Computed values

amorphous In-Ga-Zn oxide (In:Ga:Zn = 1:2:1), O atom (bonded to 2 Ga and 1 Zn; 2.92 Å from the defect) at an O vacancy (charge 0; the missing O was bonded to 3 Ga; nearest metals Ga at 1.6 Å, Ga at 1.8 Å, Ga at 2.4 Å, Zn at 2.7 Å and Ga at 3.5 Å) by DFT-r2SCAN (remark: such values missed their lab check; a learned potential made the glass) -> electric quadrupole coupling constant C_Q of the O-17 nucleus 4.72 MHz, electric-field-gradient (EFG) asymmetry η 0.63
reduced-density amorphous InGaZnO4 (ρ = 5.24 g cm⁻³), O atom (bonded to 3 Ga; to 2 Ga without the defect; 3.89 Å from the defect) at an O vacancy holding one H (charge -1; as H on metal; the missing O was bonded to 1 In, 1 Ga and 1 Zn; nearest metals Ga at 1.8 Å, Zn at 2.1 Å, In at 2.3 Å, Zn at 2.9 Å and Zn at 3.2 Å) by DFT-r2SCAN (remark: such values missed their lab check; a learned potential made the glass; it may ionize in a larger cell; metals trap two of the electrons, and in HSE06 such forms are almost never as stable as charge +1) -> electric quadrupole coupling constant C_Q of the O-17 nucleus 3.16 MHz, electric-field-gradient (EFG) asymmetry η 0.60
amorphous mixed oxide of indium, gallium and zinc in the atomic proportions 1:1:4, O atom (bonded to 1 In and 3 Zn; 3.48 Å from the defect) at an O vacancy (charge 0; the missing O was bonded to 4 Zn; nearest metals Zn at 1.5 Å, Zn at 1.8 Å, Zn at 1.9 Å, Zn at 3.2 Å and Zn at 3.3 Å) by HSE06 on r2SCAN geometries (remark: such values missed their lab check; a learned potential made the glass) -> electric quadrupole coupling constant C_Q of the O-17 nucleus 3.25 MHz
amorphous Ga-Zn mixed oxide with a molar Ga-to-Zn ratio of 2:1, O atom (bonded to 3 Ga; 3.62 Å from the defect) at an O vacancy holding one H (charge -1; as H on metal; the missing O was bonded to 2 Ga and 2 Zn; nearest metals Ga at 1.1 Å, Ga at 1.7 Å, Zn at 2.5 Å, Ga at 3.2 Å and Zn at 3.4 Å) by LAK on r2SCAN geometries (remark: such values missed their lab check; a learned potential made the glass; metals trap two of the electrons, and in HSE06 such forms are almost never as stable as charge +1; includes a lasting rearrangement of the glass) -> electric quadrupole coupling constant C_Q of the O-17 nucleus 5.83 MHz
amorphous In-Ga mixed oxide with a molar In-to-Ga ratio of 1:1, O atom (bonded to 2 In and 2 Ga; 2.81 Å from the defect) at an O vacancy holding two H (charge +2; as one H on metal and a hydroxyl; the missing O was bonded to 1 In and 2 Ga; nearest metals Ga at 1.6 Å, In at 2.1 Å, Ga at 2.7 Å, Ga at 3.0 Å and In at 3.2 Å) by HSE06 on r2SCAN geometries (remark: such values missed their lab check; a learned potential made the glass) -> electric quadrupole coupling constant C_Q of the O-17 nucleus -3.34 MHz
amorphous In-Ga-Zn oxide (In:Ga:Zn = 1:1:2), O atom (bonded to 1 In, 1 Ga and 2 Zn; 2.50 Å from the defect) at an O vacancy holding two H (charge 0; as two H on metals; the missing O was bonded to 1 In and 3 Zn; nearest metals Zn at 1.8 Å, In at 2.1 Å, Zn at 2.1 Å, Zn at 2.6 Å and Zn at 3.5 Å) by HSE06 on r2SCAN geometries (remark: such values missed their lab check; a learned potential made the glass) -> electric quadrupole coupling constant C_Q of the O-17 nucleus 4.41 MHz
amorphous mixed oxide of indium, gallium and zinc in the atomic proportions 3:1:2, O atom (bonded to 1 In, 1 Ga and 1 Zn at 1.81 to 2.09 Å), defect-free, quenched sample 6 by HSE06 on r2SCAN geometries (remark: such values missed their lab check; a learned potential made the glass) -> electric quadrupole coupling constant C_Q of the O-17 nucleus 5.06 MHz
amorphous mixed oxide of indium, gallium and zinc in the atomic proportions 2:2:1, O atom (bonded to 1 In, 1 Ga and 2 Zn; 3.88 Å from the defect) at interstitial H (charge +1; as a hydroxyl; nearest metals In at 2.5 Å, In at 2.7 Å, In at 2.7 Å, In at 2.7 Å and Zn at 2.7 Å) by DFT-r2SCAN (remark: such values missed their lab check; a learned potential made the glass; includes a lasting rearrangement of the glass) -> electric quadrupole coupling constant C_Q of the O-17 nucleus 3.24 MHz, electric-field-gradient (EFG) asymmetry η 0.39
amorphous In-Zn oxide (In:Zn = 1:1), O atom (bonded to 2 In and 2 Zn; 2.54 Å from the defect) at an O vacancy holding two H (charge 0; as two H on metals; the missing O was bonded to 2 In and 1 Zn; nearest metals Zn at 1.9 Å, In at 2.0 Å, In at 2.1 Å, In at 3.1 Å and In at 3.4 Å) by HSE06 on r2SCAN geometries (remark: such values missed their lab check; a learned potential made the glass; includes a lasting rearrangement of the glass) -> electric quadrupole coupling constant C_Q of the O-17 nucleus -2.34 MHz
amorphous mixed oxide of indium, gallium and zinc in the atomic proportions 1:3:6, O atom (bonded to 1 Ga and 3 Zn; 3.47 Å from the defect) at an O vacancy holding one H (charge +1; as H on metal; the missing O was bonded to 1 In, 1 Ga and 2 Zn; nearest metals Ga at 1.9 Å, Zn at 2.0 Å, Zn at 2.4 Å, In at 2.8 Å and Zn at 3.6 Å) by HSE06 on r2SCAN geometries (remark: such values missed their lab check; a learned potential made the glass) -> electric quadrupole coupling constant C_Q of the O-17 nucleus 3.31 MHz
amorphous mixed oxide of indium, gallium and zinc in the atomic proportions 3:1:1, O atom (bonded to 1 In, 2 Ga and 1 Zn at 1.87 to 2.36 Å), defect-free, quenched sample 2 by HSE06 on r2SCAN geometries (remark: such values missed their lab check; a learned potential made the glass) -> electric quadrupole coupling constant C_Q of the O-17 nucleus 2.19 MHz
amorphous Ga-Zn mixed oxide with a molar Ga-to-Zn ratio of 1:2, O atom (bonded to 4 Zn at 1.94 to 2.03 Å), defect-free, quenched sample 2 by HSE06 on r2SCAN geometries (remark: such values missed their lab check; a learned potential made the glass) -> electric quadrupole coupling constant C_Q of the O-17 nucleus -1.96 MHz
amorphous mixed oxide of indium, gallium and zinc in the atomic proportions 1:4:1, O atom (bonded to 1 In, 1 Ga and 1 Zn; 2.94 Å from the defect) at an O vacancy holding one H (charge +1; as H on metal; the missing O was bonded to 1 In and 2 Ga; nearest metals Zn at 2.0 Å, In at 2.3 Å, Ga at 2.7 Å, Ga at 3.1 Å and Ga at 3.4 Å) by HSE06 on r2SCAN geometries (remark: such values missed their lab check; a learned potential made the glass; includes a lasting rearrangement of the glass) -> electric quadrupole coupling constant C_Q of the O-17 nucleus 5.58 MHz
amorphous In-Ga-Zn oxide (In:Ga:Zn = 5:1:3), O atom (bonded to 3 In and 1 Zn at 2.03 to 2.27 Å), defect-free, quenched sample 2 by DFT-r2SCAN (remark: such values missed their lab check; a learned potential made the glass) -> electric quadrupole coupling constant C_Q of the O-17 nucleus 3.81 MHz, electric-field-gradient (EFG) asymmetry η 0.24